Calculated properties

With HSE06 on r2SCAN geometries, we obtain for the recoil ejection of H from the surface of a-SiO2 with free OH (reconstructed) + 5.5 HF nm⁻² (kick along the outward normal to the H atom and not to its ligands, which has 1 H-F bond to the surface or its ligands and lies 2.42 Å below the highest atom, 1.45 nm² cell at 0 K) (remark: not checked against measurements; a learned potential made the glass) a frozen-atom removal energy (to take neutral H far away with every atom frozen) of 6.15 eV.
Calculations on the band of the Hf-O stretch of O bonded to Hf and Si (the higher in wavenumber of 2 such; one mode per cell) at the reacting site after the step O-H* + SiH3(NSi2H6) → O-SiH3* + disilazane on hydroxylated m-HfO2(-111) surface (OH coverage: 2.3 nm⁻² terminal, 2.3 nm⁻² bridging) (1.3 nm² cell) with rev-vdW-DF2 (remark: not checked against measurements; the product may have lower forms) yield an infrared intensity (per cell, field normal to the surface) of 17 km/mol.
With B2GP-PLYP-D3(BJ)//ωB97X-D3(BJ), we obtain for the gas-phase dissociative ionization e⁻ + In(OH)(Me-amd)2 → In(OH)(Me-amd) + Me-amd⁺ (rearranged) + 2 e⁻ (Me-amd: N,N'-dimethylacetamidinato) (remark: not checked against measurements) a thermochemical threshold energy at 0 K of 11.53 eV.
With RPBE//rev-vdW-DF2, we obtain for the reaction TiCpCl3* → TiCpCl2* + Cl* on Al-terminated Al3Ti(110) precovered with 5.0 C2H5 per nm² (1.4 nm² cell) (remark: the program warned about an electronic state; the layer rearranges into a higher form than its reference, and a lower one may exist) an energy of the transition state relative to the gas-phase reactant of 1.57 eV.
With r2SCAN ΔSCF on r2SCAN+rVV10 geometries, we obtain for a surface Al atom (bonded to F and 3 N; 1.7 Å below the adsorbate-free surface's top heavy atom) beside intact adsorbed SiH4 on F-covered AlN(0001) (3 F per 4 topmost Al) (coverage 1.00 per nm²) (remark: its lab check passed, but had no case like this; the slab has an unscreened polarization field; the slab's own field lowers the top's lines by roughly 0.55 eV against the substrate's; a bond of the surface opens) a core-level Al 2p3/2 binding-energy shift (relative to the substrate's own line) of -0.31 eV and an initial-state part of the Al 2p3/2 shift (relative to the substrate's own line) of -0.73 eV.
Calculations on H_i at the SiO2/Al0.25Ga0.75N interface for both polarities of Al0.25Ga0.75N (3.6 Å into the amorphous SiO2 from interface 1, the metal face, (0001), of Al0.25Ga0.75N against SiO2, bonded to 1 O at charge +1, bonded to 1 Si at charge -1) with DFT-r2SCAN (remark: one site in one model; a metastable level in HSE06; the defect moves or rebonds away from this site; not converged with the cell's size; the same calculation in HSE06 missed its lab check) yield a transition level above valence band of Al0.25Ga0.75N (0/-1) of 0.86 eV.
Calculations on polar orthorhombic (Pca21) ZrO2 with S on 1.56% of the anion sites (stress-free, Zr32O63S cell, uniform polarization reversal with the polar and spacer layers swapping roles) with DFT-PBEsol (remark: the same calculation in r2SCAN+rVV10 missed its lab check; the saddle didn't fully converge; real films switch at far lower fields) yield an intrinsic coercive field from the path's steepest slope (forward) of 10.6 MV/cm and an intrinsic coercive field from the path's steepest slope (backward) of 8.4 MV/cm.
With DFT-HSE06, we obtain for a C vacancy near the interface of nitrided SiO2 on the polar faces of 4H-SiC (5.8 Å into the 4H-SiC from interface 2, the C face, (000-1), of 4H-SiC against nitrided SiO2, at a site bonded to 4 Si) (remark: one site in one model; this method missed its lab check; includes rebonding) a mass-weighted displacement ΔQ between the charge states (0/-2) of 6.1 amu^½ Å.
Calculations on an O vacancy near the interface of SiO2 on Si0.5Ge0.5(001) strained to Si (0.9 Å into the Si0.5Ge0.5 from interface 1, total charge 0, reaction: Si-Si + H2O → Si-OH + H-Si) with HISS (remark: one path at one site in one model; the bonds that change differ from those named; not checked against measurements) yield an energy of the transition state relative to the neutral site alone and H2O in the gas of 0.36 eV and an energy of the final state relative to the neutral site alone and H2O in the gas of -1.28 eV.
With harmonic transition-state theory on r2SCAN+rVV10//rev-vdW-DF2, we obtain for SiH3N(CH3)2* → N(CH3)2* + SiH3* on Co-precovered, Si-terminated CoSi2(111) (5.4 Co/nm²) (1.12 nm² cell) (remark: the same calculation in rev-vdW-DF2 missed its lab check on clean surfaces' barriers; may include the slab's own magnetism; may be too fast, as any rise to the separated fragments isn't counted) a log10 of the reaction probability per collision from the gas (300 °C) of 0.0.
With r2SCAN+rVV10, we obtain for the etch step (*Ge)2(*GeH)Si(OH) + H2O(g) + H2O(g) → (*Ge)(*GeH)Si(OH)2 + *GeH + H2O(g) (H2O breaking the Si-Ge back bond, with a second H2O as the proton's relay) on Si0.5Ge0.5(100), with OH on each dimer's Si and H on its Ge, on alternate sides of the row (at the Si that starts bonded to O at 1.66, Ge at 2.39, Ge at 2.39 and Ge at 2.46 Å, whose 2.39 Å bond breaks, 1.22 nm² cell) (remark: one random arrangement of the alloy) a change in the cell's outward dipole (at the transition state, from the surface before the step) of 0.37 e Å, a Hirshfeld charge of the reacting Ge atom (at the transition state) of -0.08 e, a Hirshfeld charge of the reacting Si atom (at the transition state) of 0.29 e and a change in the cell's outward dipole (after the step, with any gaseous product gone, from the surface before the step) of 0.07 e Å.
With DFT-r2SCAN, we obtain for a Zn atom (bonded to 4 O; 3.97 Å from the defect) at interstitial H (charge +1; as a hydroxyl; nearest metals Zn at 2.4 Å, Ga at 2.5 Å, Zn at 2.6 Å, Zn at 2.6 Å and Zn at 2.8 Å) in a-GaZnO (Ga:Zn = 1:5) (remark: not checked against measurements; a learned potential made the glass; includes a lasting rearrangement of the glass; without the cell's charged background, about 0.2 eV higher per unit of positive charge; with the core hole its sign may differ) an initial-state Zn 1s binding-energy shift (relative to its element's mean in the defect-free film) of -0.34 eV and an initial-state Zn 1s binding-energy shift (relative to the same atom without the defect) of -0.13 eV.
Calculations on interstitial F in C in Fd-3m (charge -1) with DFT-HSE06 (remark: from a small supercell, whose images affect the defect strongly) yield a distance from F to C (the nearest C) of 1.27 Å, a distance from F to C (the 2nd nearest C) of 1.65 Å, a distance from F to C (the 3rd nearest C) of 1.92 Å and a distance from F to C (the 4th to 5th nearest C) of 1.98 Å.
Calculations on adsorbed CH3 on the Al/Ru-terminated (110) surface of RuAl (1.01 nm² cell) with r2SCAN+rVV10//rev-vdW-DF2 (remark: not checked against measurements; the slab's lower magnetic state isn't used) yield a mean adsorption energy per adsorbate (negative if bound) (1.0 per nm²) of -2.17 eV, a mean adsorption energy per adsorbate (negative if bound) (3.9 per nm²) of -2.23 eV, a mean adsorption energy per adsorbate (negative if bound) (5.9 per nm²) of -2.08 eV, a mean adsorption energy per adsorbate (negative if bound) (7.9 per nm²) of -1.92 eV, a mean adsorption energy per adsorbate (negative if bound) (8.9 per nm²) of -1.83 eV and a mean adsorption energy per adsorbate (negative if bound) (9.9 per nm²) of -1.71 eV.
With RPBE//rev-vdW-DF2, we obtain for the reaction N2O* → N2* + O* on Ru(0001) precovered with 1.9 chd per nm² (1.59 nm² cell, chd: 1,3-cyclohexadiene) (remark: not checked against measurements) a reaction energy (each species adsorbed separately) of -2.77 eV.
With r2SCAN+rVV10, we obtain for the reaction NH2N(CH3)2(g) → NH2* + N(CH3)2* (dissociative adsorption; NH2 goes to the N atom and N(CH3)2 to the Ga atom) at two top atoms that face each other across a trough (bare Ga and bare N) on clean GaN (10-10) (1.32 nm² cell) (remark: this method missed its lab check on barriers) an activation barrier (from the adsorbed state) of 2.56 eV, a transition-state energy (relative to the separated reactants) of 0.24 eV and a reverse barrier of 1.83 eV.
Calculations on iron impurity atoms dissolved in cubic TiC in Fm-3m (rich limits set by the pure elements or spontaneous vacancies, ignoring other compounds) with PBEsol on r2SCAN geometries (remark: the same calculation in r2SCAN missed its lab check; this route is in doubt) yield an equilibrium activation energy of diffusion by Ti vacancies, from its most stable site (Ti-rich) of 10.24 eV, an equilibrium activation energy of diffusion by C vacancies, from its most stable site (Ti-rich) of 3.28 eV, an equilibrium activation energy of diffusion by Ti vacancies, from its most stable site (C-rich) of 9.57 eV and an equilibrium activation energy of diffusion by C vacancies, from its most stable site (C-rich) of 5.28 eV.
With r2SCAN on HSE06 geometries, we obtain for the Ti–N complex (Ti_Si–N_C) in 4H-SiC (4H polytype, charge 0, spin 1/2, on the hexagonal site of C and the quasi-cubic site of Si, about Cs symmetry, nucleus: C with 3 Si at 1.83 to 1.85 Å and 1 Ti at 2.02 Å, 2.02 Å from the atom with the most spin, mean of 2 alike) a net spin on the atom (in its Voronoi cell) of -0.002 electrons.
With ωB97M-V/SMD//B3LYP-D4 with no outer waters, we obtain for aqueous [Sc(C10H12N2O8)(H2O)]⁻ (distorted pentagonal bipyramidal, singlet, ligand bound by 2 amine N and 4 carboxyl O; ligand, in any protonation state: ethylenediaminetetraacetate) a HOMO energy of -9.847 eV, a LUMO energy (may be a diffuse state) of 0.682 eV, a continuum solvation energy of -326.2 kJ/mol and a dipole moment (about the center of mass) of 7.97 D.
With DFT-HSE06, we obtain for Al substituting for Bi in rhombohedral Bi2Se3 in R-3m a distance from the Al atom to its nearest neighbour, Se (charge 0) of 2.56 Å and a displacement of the Al atom from the lattice site (charge 0) of 0.23 Å.
With DFT-r2SCAN, we obtain for Si in P63/mmc (hexagonal-diamond structure, in tension along [2-1-10], other stresses relaxed) a distance between the Si-Si neighbours that the load stretches most (at 25.6% tensile strain) of 2.602 Å and a distance between the Si-Si neighbours that the load stretches most (at 26.2% tensile strain) of 2.599 Å.
Calculations on the surface reaction IrCl(CO)3_ads → Ir(CO)3_ads + Cl_ads on Ir(111) with 3.9 × 10¹⁴ cm⁻² of preadsorbed C2H5 (1.03 nm² cell) with r2SCAN+rVV10//rev-vdW-DF2 (remark: the same calculation in rev-vdW-DF2 missed its lab check on clean surfaces' barriers; the saddle has no imaginary mode on a rigid slab) yield an energy of the transition state relative to the gas-phase reactant of -2.90 eV and an energy of the transition state less that on the clean surface, both relative to the gas of 0.86 eV.
With HSE06 on r2SCAN geometries, we obtain for a Zn atom (bonded to 4 O; 3.57 Å from the defect) at an O vacancy holding one H (charge +1; as H on metal; the missing O was bonded to 1 In and 3 Zn; nearest metals Zn at 1.7 Å, In at 1.9 Å, Zn at 2.2 Å, Zn at 2.7 Å and In at 3.3 Å) in a-InZnO (In:Zn = 1:2) (remark: such values missed their lab check; a learned potential made the glass) a quadrupole coupling C_Q of ⁶⁷Zn of -19.3 MHz.
Calculations on an O vacancy defect in zircon-type ZrSiO4 (net spin 1 μB at charge +1 and 0 μB at charge 0) with DFT-r2SCAN (remark: one charge is never the lowest (negative U); such barriers missed their lab check, and real ones can be far lower) yield a classical capture barrier from the configuration-coordinate curves (electron capture at charge +1) of 0.69 eV, a Marcus capture barrier (electron capture at charge +1) of 0.56 eV, a classical capture barrier from the configuration-coordinate curves (hole capture at charge 0) of 0.19 eV and a Marcus capture barrier (hole capture at charge 0) of 0.17 eV.
With r2SCAN+rVV10, we obtain for the etch step (*N)2SiF2 + H2O(g) → (*N)SiF2(OH) + *NH (H2O breaking the Si-N back bond; once the site has reacted with 1 HF) on β-Si3N4(10-10) with a mixed termination of 4.5 NH2 nm⁻² and 4.5 NH nm⁻² (1.32 nm² cell) (remark: charges from the smooth valence density) a Bader charge of the reacting N atom at the transition state of -2.17 e, a Bader charge of the reacting Si atom at the transition state of 3.16 e, a Bader charge of the reacting O atom at the transition state of -1.39 e and a Bader charge of the reacting H atom at the transition state of 0.56 e.
With r2SCAN+rVV10, we obtain for Ti on Cd's site in zinc-blende CdTe in F-43m (remark: the spin is unsure) a unpaired electrons (charge +2) of 0.0, a unpaired electrons (charge +1) of 1, a unpaired electrons (charge 0) of 2, a local moment on the Ti atom (charge +1, in its PAW sphere) of 0.96 μB and a local moment on the Ti atom (charge 0, in its PAW sphere) of 1.60 μB.
Calculations on the etch step *Ga + *OH + HBr(g) → *Ga-Br + H2O(g) (HBr turning OH into H2O) on Ga2O3(010) (β phase) with a hydroxylated surface of 5.8 terminal and 5.8 bridging OH per square nanometre (1.37 nm² cell) with r2SCAN+rVV10 (remark: not checked against measurements; a better way to the gas may need less) yield a desorption energy of the gaseous product of 1.41 eV.
With harmonic transition-state theory on optB88-vdW//rev-vdW-DF2, we obtain for the reaction Rh(acac)(cod)* + O* → Rh(acac)* + cyclo[CH(O)CH2CH2CHCHCH2CH2CH]* on Rh(111) precovered with 5.1 O per nm² (1.57 nm² cell, acac: acetylacetonate, cod: 1,5-cyclooctadiene) (remark: the same calculation in rev-vdW-DF2 missed its lab check on clean surfaces' barriers; the barrier may be far too high, as the path may not begin at the reactant's lowest pose; the path may rise further; only an estimate, as no saddle converged; may be too fast, as any rise to the separated fragments isn't counted) a log10 of the forward rate constant in s⁻¹ (200 °C, per site at unit coverages) of -18.5, a log10 of the forward rate constant in s⁻¹ (300 °C, per site at unit coverages) of -13.0 and a log10 of the forward rate constant in s⁻¹ (400 °C, per site at unit coverages) of -9.2.
With ωB97M-V/SMD//B3LYP-D4, we obtain for the aqueous cleavage of the Si-O bond of Si(OSiH3)3-OH (a cluster model of SiO2) by water (helped by F⁻) (3 further explicit waters, etchant at 1 mol/L, an alternative to the lowest path found, associative path) (remark: this method missed its lab check) a Gibbs energy barrier at 25 °C (largest rise from the reactants or any minimum reached first) of 75.4 kJ/mol.
With r2SCAN+rVV10, we obtain for Al- and F-doped o-Hf0.5Zr0.5O2 (Pca2₁), Al on 6.25% of cation sites and F on 3.12% of anion sites (stress-free, one quasi-random Hf15Zr15Al2O62F2 cell) a mean Bader charge of Al of 2.60 e, a mean Bader charge of Hf of 2.73 e, a mean Bader charge of Zr of 2.69 e, a mean Bader charge of O of -1.37 e and a mean Bader charge of F of -0.87 e.
Calculations on a bilayer of GaSe-type Ga2SSe (S-Ga-Ga-Se from the bottom) on ZrS2 sliding from AbC AbbA to AbC BccB stacking (sites lettered from the bottom, anions in capitals, strained to a common lattice) with optB86b-vdW (remark: not checked against measurements; sensitive to the choice of valence shells) yield an interlayer binding energy (in AbC AbbA stacking) of 20.71 meV/Å², a sliding barrier (out of AbC AbbA stacking) of 24.40 meV per unit cell, a sliding barrier per area (out of AbC AbbA stacking) of 2.093 meV/Å², a sliding barrier (out of AbC BccB stacking) of 6.57 meV per unit cell and a peak interlayer shear stress (out of AbC AbbA stacking) of 433 MPa.
With r2SCAN+rVV10, we obtain for wurtzite AlN co-doped with Be (25% of cation sites) and Hf (25% of cation sites) (stress-free, one quasi-random Al24Be12Hf12N48 cell, uniform polarization reversal through the layered hexagonal structure) a mean travel of the anions relative to the cations of 0.980 Å and an effective charge of an anion over its travel of -2.90 e.